Computed values

orthorhombic Rh₂Sn(001) slab (space group Pnma), 4.0 Å slab; MACE-MPA-0 (machine-learned potential); γ_surf 1.44 J/m2
orthorhombic MgCoF₄ (space group Cmmm), +1% biaxial strain in the (001) plane, {001} in the parent tetragonal cell; PBEsol+DMFT; largest paramagnetic-state d-shell local moment at long times 2.939 μ_B; highest instantaneous on-site magnetic moment of the d electrons 2.949 μ_B
tetragonal CdO (space group I4/mcm); N12-SX; theoretical minimum direct band gap 1.912 eV; vs measured: CdO (Fm-3m): smallest direct gap = 2.26 eV (polycrystal, optical, degenerate n-type, annealed at 900 C, Burstein shifted, photocurrent spectroscopy)
PuTe (space group Fm-3m), (110) surface, 6.5 Å film; GGA-PBEsol; net magnetization 3.00 μB/atom
rhombohedral Ga₂AlBAs₄(112̄0) slab (space group R3m), 5.8 Å slab; DFT-LDA (remark: doubtful: it includes the strain energy of another functional's geometry); γ_surf 0.71 J/m2
GeSi4C4Sn (space group Cm), Al substituting for Ge, 1 in 5; PET-MAD-S 1.6 (machine-learned potential); substitution energy 0.38 eV
rhombohedral Ba₃Cr₂S₆ (space group R3̄c); HSE (remark: not the ground state); theoretical widest band gap in the vicinity of the Fermi level 2.003 eV; theoretical gap between the highest occupied and lowest unoccupied levels 2.003 eV; largest on-site spin moment 3.082 μ_B
rhombohedral MgYAu₄Zn₂ (space group R3̄m), Lu-for-Y substitution, site fraction 1/4; GGA-PBEsol; average DOS within approximately ±0.4 eV of the Fermi level 0.360 states/eV per atom